DFT results

We ran PBE on the orthorhombic PtPdGeSi (100) surface in Pmn21, orthorhombic (thickness t = 7.2 Å) and found that its mean nearest-neighbor separation is 2.422 Å, its separation of the film's two opposite outermost atomic planes is 5.535 Å and its shortest interatomic distance is 2.346 Å.
When the AlAs (110) surface (thickness t = 4.0 Å) is calculated with r2SCAN, the mean nearest-neighbor separation is 2.385 Å, the separation of the film's two opposite outermost atomic planes is 2.429 Å and the shortest interatomic distance is 2.385 Å.
We ran r²SCAN+D3(BJ) on a sheet of monoclinic AlCl3 in C2/m, monoclinic (3-layer) and found that its mean nearest-neighbor separation is 2.322 Å, its separation of the outermost nuclei along the surface normal is 14.37 Å and its average spacing between neighboring layers is 5.861 Å.
When the ε-FeSi-type NiSi (001) surface (thickness t = 4.5 Å) is calculated with PBEsol, the mean nearest-neighbor separation is 2.272 Å, the separation of the film's two opposite outermost atomic planes is 2.830 Å and the shortest interatomic distance is 2.254 Å.
When the orthorhombic ZrTiSi4 (010) surface in Amm2, orthorhombic (thickness t = 7.2 Å) is calculated with PBE, the mean nearest-neighbor separation is 2.501 Å, the separation of the film's two opposite outermost atomic planes is 6.012 Å and the shortest interatomic distance is 2.372 Å.
We ran PBE on the trigonal AlB2P2Sb (11-20) surface in P3m1, trigonal (thickness t = 5.4 Å) and found that its mean nearest-neighbor separation is 2.031 Å, its separation of the film's two opposite outermost atomic planes is 4.429 Å and its shortest interatomic distance is 1.756 Å.
We ran r2SCAN on the (010) surface of CaPtGa in Pnma (4.4 Å film) and found that its mean nearest-neighbor separation is 2.572 Å, its separation of the film's two opposite outermost atomic planes is 2.573 Å and its shortest interatomic distance is 2.412 Å.
When the layered hexagonal AlN (11-20) surface in P63/mmc, hexagonal (thickness t = 13.2 Å) is calculated with PBEsol, the mean nearest-neighbor separation is 1.894 Å, the separation of the film's two opposite outermost atomic planes is 11.64 Å and the shortest interatomic distance is 1.872 Å.
We ran PBE on the orthorhombic HfNb3N4 (100) surface in Imm2, orthorhombic (thickness t = 6.0 Å) and found that its mean nearest-neighbor separation is 2.085 Å, its separation of the film's two opposite outermost atomic planes is 4.592 Å and its shortest interatomic distance is 2.000 Å.
We ran PBE+D3(BJ) on a sheet of VOClBr in Imm2 (1 layer) and found that its mean nearest-neighbor separation is 2.135 Å, its separation of the outermost nuclei along the surface normal is 3.450 Å, its length of lattice vector a is 3.534 Å and its lattice parameter b is 3.598 Å.
We ran PBEsol on the (0001) surface of Mo3TlTe3 in P63/m (11.4 Å film) and found that its mean nearest-neighbor separation is 2.788 Å, its separation of the film's two opposite outermost atomic planes is 9.309 Å and its shortest interatomic distance is 2.449 Å.
We ran r2SCAN on the orthorhombic RuPt (100) surface in Pmn21, orthorhombic (thickness t = 4.1 Å) and found that its mean nearest-neighbor separation is 2.470 Å, its separation of the film's two opposite outermost atomic planes is 2.864 Å and its shortest interatomic distance is 2.364 Å.
When the matlockite-type BaFI (100) surface (thickness t = 6.9 Å) is calculated with PBEsol, the mean nearest-neighbor separation is 2.883 Å, the separation of the film's two opposite outermost atomic planes is 4.935 Å and the shortest interatomic distance is 2.529 Å.
We ran PBE on the tetragonal Ta3NbC4 (110) surface in P4/mmm, tetragonal (thickness t = 11.2 Å) and found that its mean nearest-neighbor separation is 2.181 Å, its separation of the film's two opposite outermost atomic planes is 9.167 Å and its shortest interatomic distance is 2.105 Å.
We ran PBEsol on the rhombohedral AlVC2 (11-20) surface in R3m, rhombohedral (thickness t = 8.1 Å) and found that its mean nearest-neighbor separation is 1.868 Å, its separation of the film's two opposite outermost atomic planes is 6.568 Å and its shortest interatomic distance is 1.769 Å.
We ran PBEsol on the tetragonal CoCuAl2 (110) surface in P4/mmm, tetragonal (thickness t = 8.1 Å) and found that its mean nearest-neighbor separation is 2.440 Å, its separation of the film's two opposite outermost atomic planes is 6.252 Å and its shortest interatomic distance is 2.357 Å.